Computed values

Within MACE-MPA-0 (machine-learned potential), the Ag1 Al4 Co2(11$\bar{2}$0) surface [R$\bar{3}$m] (4.2-Å-thick slab) is found to have a surface energy of 1.44 J/m². Within r2SCAN+D3(BJ), the (11-20) surface of KInSbH [R3m] (9.1 Å film) is found to have a surface energy of 0.49 J/m². Within optB88-vdW, As incorporated on the O sublattice (As$_\text{O}$) (next to 1 Sn and 2 Ti) in O4 Sn2 Ti1 [P4$_2$/mbc] (substitution level 1/16) (remark: doubtful) is found to have a total spin moment m$_s$ of the cell of 0.473 μ_B and a maximum atom-resolved spin moment of 0.090 μ_B. Neutral O in an interstitial position (O$_\text{i}$) in ordered ScHf$_{0.5}$Zr$_2$Ti$_{0.5}$ [P4/mmm] (32-atom supercell, referenced to the pure elements) was studied in DFT-r2SCAN, where its defect formation enthalpy ΔH$_f$ equals -6.20 eV. A neutral Ni antisite on the W site (Ni$_\text{W}$) in Mo1 Ni1 Ru1 W1 [Pmmm] (cell size N$_{atoms}$ = 32) was studied in N12, where its DOS near E$_F$ (about ±0.4 eV) equals 0.759 states/eV per atom. the Co1 Pd1 Pt2(110) surface [P4/mmm] (5.7-Å-thick slab) was studied in DFT-PBEsol, where its magnetic moment equals 0.74 μB per atom. Within HSEsol, the Cs1 F6 La1 Rb2(010) surface [C2/m] (7.0-Å-thick slab) is found to have a calculated E$_g$ (direct) of 6.924 eV. Within optPBE-vdW, a neutral Ca antisite on the Y site (Ca$_\text{Y}$) in Ca1 Ga1 Ir2 Y1 [C2] (35-atom supercell, referenced to the pure elements) (remark: doubtful: it includes the strain energy of another functional's geometry) is found to have a defect formation enthalpy ΔH$_f$ of 0.65 eV. Ru substituting for Zr (8-fold site) in Mn5Si3-type Zr5Si3 [P63/mcm] (5% Ru) was studied in OFR2, where its DOS near E$_F$ (about ±0.4 eV) equals 0.591 states/eV per atom. Within DFT-r2SCAN, the Cu4 Mo1(110) surface [I4/mmm] (3.6-Å-thick slab) is found to have a calculated E$_g$ of 0.00 eV. Within DFT-r2SCAN, the (110) surface of Ti2CoGa [P4/mmm] (5.9 Å film) is found to have a surface energy of 1.76 J/m². A neutral Pt vacancy (V$_\text{Pt}$) (site 3 of 3) in Pt3 S1 Se7 Sn1 [P3m1] (48-atom supercell, referenced to the pure elements) was studied in MACE-MPA-0 (machine-learned potential) (remark: doubtful: it includes the strain energy of another functional's geometry), where its defect formation enthalpy ΔH$_f$ equals 2.35 eV. Within DFT-PBEsol, Al1 Cr1 Ga1 In1 O6 [R3] is found to have a density ρ of 5.970 g cm⁻³, a mean NN distance of 1.941 Å, an a of 5.080 Å, a cell parameter along the c axis of 13.42 Å, a mean bond length at the In site for 6-fold coordination of 2.188 Å and a mean bond length at the Ga site for 6-fold coordination of 2.018 Å. Nb incorporated on the Mo sublattice (Nb$_\text{Mo}$) in beta-MoGe$_2$ (substitution level 1/9) was studied in PET-MAD-S 1.6 (machine-learned potential), where its substitutional energy equals -0.35 eV. W incorporated on the Ti sublattice (W$_\text{Ti}$) in Fe1 Ti2 V3 [R$\bar{3}$m] (substitution level 1/8) was studied in DFT-r2SCAN, where its a equals 4.993 Å, its cell parameter along the c axis equals 11.61 Å, its average nearest-neighbor distance at the 16-coordinate dopant site equals 2.902 Å and its change in cell volume per atom equals -0.618 %. Si incorporated on the C sublattice (Si$_\text{C}$) in Au1 C1 Ti3 [Cmcm] (substitution level 1/6) was studied in DFT-r2SCAN, where its a equals 3.193 Å, its b equals 10.99 Å, its cell parameter along the c axis equals 8.582 Å, its average nearest-neighbor distance at the 6-coordinate dopant site equals 2.379 Å and its change in cell volume per atom equals 3.393 %. the O5 Ti1 V2(001) surface [Cmcm] (14.6-Å-thick slab) was studied in PET-OMat-S (machine-learned potential), where its surface energy equals 1.12 J/m². Within DFT-HSE06, the Co3 La2 Ru1(10$\bar{1}$0) surface [P6$_3$/mmc] (4.4-Å-thick slab) is found to have a DOS near E$_F$ (about ±0.2 eV) of 0.432 states/eV per atom, a spin polarization around the Fermi energy of 35.24 % and a maximum atom-resolved spin moment of 2.007 μ_B. Si substituting for P (next to 3 Al and 1 In) in InAl2P2Sb [P3m1] (25% Si) was studied in PBEsol+D3, where its DOS near E$_F$ (about ±0.4 eV) equals 0.176 states/eV per atom. the Ni1 O4 W1(010) surface [P2$_1$/c] (9.3-Å-thick slab) was studied in DFT-r2SCAN, where its magnetic moment equals 0.33 μB per atom. Within DFT-HSE06, Pt incorporated on the Sc sublattice (Pt$_\text{Sc}$) in wolframite-type ScTaO$_4$ [P2/c] (doped with 12.5% platinum) is found to have a calculated max. energy gap near E$_F$ of 2.073 eV, a calculated energy separation between the highest filled and lowest empty states of 2.073 eV, a total spin moment m$_s$ of the cell of 1 μ_B and a maximum atom-resolved spin moment of 0.591 μ_B. Within DFT-HSE06, H substituting for O (4-fold site) in Ba2UCuO6 [I4/m] (1 in 18) is found to have a calculated energy separation between the highest filled and lowest empty states of 0.650 eV, a total spin moment m$_s$ of the cell of 2 μ_B and a maximum atom-resolved spin moment of 0.731 μ_B. Bi4 Se1 Y5 [I4/m] was studied in SevenNet-l3i5 (machine-learned potential), where its lowest zone-center optical phonon frequency (negative if imaginary) equals 32.16 cm-1. Within DFT-HSE06, the Cl6 Rb2 Re1(111) surface [Fm$\bar{3}$m] (11.5-Å-thick slab) (remark: not the ground state) is found to have a magnetic moment of 0.33 μB per atom. Within DFT-PBEsol, Ag1 C2 Ga1 V4 [P$\bar{6}$m2] is found to have a calculated E$_g$ of 0.00 eV. Within BLYP, ordered MnAl$_{2.5}$Ga$_{0.5}$ [Cmmm] is found to have a magnetic moment of 0.45 μB per atom. Within rev-vdW-DF2, a neutral Ti vacancy (V$_\text{Ti}$) in Ba2 O6 Ta1 Ti1 [Fm$\bar{3}$m] (40-atom supercell, referenced to the pure elements) (remark: doubtful: it includes the strain energy of another functional's geometry) is found to have a defect formation enthalpy ΔH$_f$ of 5.28 eV. Within GFN1-xTB (tight binding), ordered In$_{0.25}$Al$_{0.75}$P$_{0.75}$As$_{0.25}$ [Pm] is found to have an atomic volume of 22.6 Å³/atom. Within DFT-r2SCAN, Co1 Ru7 [P$\bar{6}$m2] is found to have a bulk modulus K of 313 GPa. the Au4 Bi3 Sn2(010) surface [C2/m] (8.4-Å-thick slab) was studied in HSE12s, where its DOS near E$_F$ (about ±0.2 eV) equals 0.389 states/eV per atom. The (110) surface of LiZrRhPb [F-43m] (13.7 Å film) was studied in DFT-PBEsol, where its vacuum work function equals 3.38 eV. Within DFT-r2SCAN, the Hf1 In2(010) surface [Cmmm] (20.2-Å-thick slab) is found to have a mean NN distance of 3.017 Å, a film thickness (nucleus to nucleus) of 18.65 Å and a shortest interatomic distance of 2.953 Å.